{"compound": "Rh(EtCp)(cod) adsorbed on Rh(211) precovered with 11.2 H per nm²", "system": "1.78 nm² cell, cod: 1,5-cyclooctadiene", "method": "rev-vdW-DF2", "remark": "this method missed its lab check on clean surfaces; an adsorbate's ring lies on the surface, and has nearly left its metal", "adsorption energy, with more negative values meaning stronger binding [eV]": -2.33}
{"compound": "the reaction SiClI3* → SiI3* + Cl* on Co/Si-terminated CoSi2(110)", "method": "optB88-vdW//rev-vdW-DF2", "remark": "not checked against measurements", "energy change of the surface reaction, each species adsorbed on its own [eV]": -1.05}
{"compound": "non-crystalline In–Ga–Zn oxide with [In]:[Ga]:[Zn] = 3:1:2", "system": "In atom (with a share of the trapped electrons; neighbours O at 2.13, 2.14, 2.19 and 2.24 Å; nearest metal In at 2.78 Å; 2.05 Å from the defect) at an O vacancy (charge 0; the missing O was bonded to 3 In and 1 Ga; nearest metals In at 1.9 Å, In at 2.1 Å, In at 2.3 Å, Ga at 2.9 Å and Zn at 3.3 Å)", "method": "LAK ΔSCF on r²SCAN geometries", "remark": "not checked against measurements; a learned potential made the glass", "indium 3d core-level binding energy minus its mean value in the film without defects [eV]": -0.26}
{"compound": "amorphous In-Zn oxide (In:Zn = 5:1)", "system": "O atom (bonded to 4 In at 2.12 to 2.25 Å), defect-free, quenched sample 6", "method": "HSE06 on r²SCAN geometries", "remark": "such values missed their lab check; a learned potential made the glass; the sign means little, as η is near 1", "¹⁷O quadrupolar coupling constant C_Q [MHz]": 1.35}
{"compound": "low quartz (SiO₂)", "system": "carbon substituting for oxygen paired with phosphorus substituting for silicon (C_O–P_Si), overall spin moment 1 μB when the defect charge is +2, 2 μB when it is +1, metastable arrangement when it is +1", "method": "DD-r²SCAN", "remark": "one charge is never the lowest (negative U); it has rearranged away from the named sites; the pair isn't bound at some charges; such values missed their lab check", "energy released on relaxing charge state +2 from the equilibrium geometry of charge state +1 to its own [eV]": 2.18, "energy released on relaxing charge state +1 from the equilibrium geometry of charge state +2 to its own [eV]": 3.39}
{"compound": "bare bixbyite Y2O3(111)", "system": "Si atom (in C3H9Si; bonded to 3 C, and to O of the surface) of reacted SiMe3Cl (split into C3H9Si (on O and Y) and Cl (on Y)), coverage 0.52 per nm²", "method": "HSE06 ΔSCF on r²SCAN+rVV10 geometries", "remark": "its lab check passed, but had no case like this; other products may be lower", "BE(Si 2p3/2) relative to E_vac of the surface prior to adsorption (single-line experimental calibration) [eV]": 105.74}
{"compound": "perovskite SrZrO3 with 1 Ta for Zr and 1 N for O in 8 formula units", "system": "lowest arrangement found, stress-free, space group P1, pseudocubic axes a ≤ b ≤ c", "method": "r²SCAN+rVV10", "remark": "not checked against measurements; includes local shifts around the defects", "average polar shift of Zr in the a direction [angstrom]": 0.002, "mean Zr polar displacement along the b axis [angstrom]": 0.003, "c component of the average Zr polar displacement [angstrom]": 0.012}
{"compound": "gaseous Ir(C5Me5)(CO)2", "system": "name: dicarbonyl(pentamethylcyclopentadienyl)iridium", "method": "binary-encounter-Bethe (BEB) theory on G0W0 levels//ωB97X-D3(BJ)", "remark": "not checked against measurements", "electron-impact total ionization cross section (TICS) at 50 eV [Å²]": 37.2, "electron-impact total ionization cross section (TICS) at 70 eV [Å²]": 39.4, "electron-impact total ionization cross section (TICS) at 100 eV [Å²]": 38.4, "electron-impact total ionization cross section (TICS) at 200 eV [Å²]": 30.7, "electron-impact total ionization cross section (TICS) at 500 eV [Å²]": 18.2, "electron-impact total ionization cross section (TICS) at 1000 eV [Å²]": 11.0}
{"compound": "RC for gas-phase oxidative addition of SiH₂Cl₂ at Ir(Me-amd)(CO)₂ (→ IrH(Me-amd)(SiHCl₂)(CO)₂)", "system": "singlet; Me-amd: N,N'-dimethylacetamidinate", "method": "ωB97M-V//ωB97X-D3(BJ)", "remark": "not checked against measurements", "enthalpy relative to the separated reactants at 298 K [kJ mol⁻¹]": -26.7}
{"compound": "breaking of the germanium-germanium bond in Ge(GeH₃)(OH)₂-GeH₃ (a molecular model of germanium) by the HF₂⁻ ion in water", "system": "no further explicit waters, etchant at 1 mol/L, associative path", "method": "r²SCAN-D4/SMD//B3LYP-D4", "remark": "this method missed its lab check; with so few waters the separated reactants lie too high, so the etchant seems too reactive", "reactant-complex free energy at 25 °C, referenced to the free reactants [kJ mol⁻¹]": -2.9, "activation free energy from the separated reactants to the first transition state (Ge–F bond formation) at 25 °C [kJ mol⁻¹]": 50.1, "relative Gibbs energy of intermediate 1 (adduct, 25 °C, separated reactants = 0) [kJ mol⁻¹]": 18.5, "relative free energy of the bond-cleaved second intermediate bearing a new group on its center (25 °C, sum of isolated reactants set to zero) [kJ mol⁻¹]": 86.1, "free energy of the third transition state (2 hydrogen transfers) relative to the isolated reactants at 25 °C [kJ mol⁻¹]": 84.6, "ΔG of the product complex vs. separated reactants (25 °C) [kJ mol⁻¹]": -22.7}
{"compound": "amorphous GaZnO_x (Ga/Zn = 1/1)", "system": "Zn atom (neighbours O at 1.86, 2.02, 2.16 and 2.18 Å; nearest metal Zn at 2.87 Å; 2.42 Å from the defect) at an O vacancy (charge +2; the missing O was bonded to 1 Ga and 2 Zn; nearest metals Zn at 1.9 Å, Ga at 2.4 Å, Zn at 2.4 Å, Ga at 2.7 Å and Zn at 2.8 Å)", "method": "r2SCAN meta-GGA", "remark": "not checked against measurements; a learned potential made the glass; without the cell's charged background, about 0.2 eV higher per unit of positive charge; with the core hole its sign may differ", "Zn 1s binding energy shift in the initial-state approximation, relative to the Zn mean in the pristine film [eV]": 0.74, "initial-state chemical shift of the Zn 1s XPS binding energy from the same atom's defect-free value [eV]": 0.80}
{"compound": "non-crystalline In–Ga–Zn oxide with [In]:[Ga]:[Zn] = 10:1:1", "system": "Ga atom (neighbours O at 1.81, 1.85, 1.86 and 1.87 Å; nearest metal In at 3.11 Å), melt-quench model no. 5, without defects", "method": "r2SCAN meta-GGA", "remark": "not checked against measurements; a learned potential made the glass", "Ga 1s binding energy shift in the initial-state approximation, relative to the Ga mean in the pristine film [eV]": 0.05}